DFT results

[GLLB-SC] ordered Sn0.5Si0.5P, two-dimensional (2D) nanosheet: computed band gap = 2.12 eV